{"formula": "(101)-oriented alpha-cristobalite SiO2 with 4.9 Q3 Si-OH surface sites per nm²", "case": "band of the bend of OH bonded to Si (mixed with the Si-O stretch of OH bonded to Si; motion of the slab's own bonds; 2 modes per cell) at the reacting site before the step O-H* + HfCl4 → O-HfCl3* + HCl, 1.6 nm² surface cell", "xc": "rev-vdW-DF2", "remark": "not checked against measurements", "IR band intensity per simulation cell (electric field along the surface normal) [km/mol]": 22}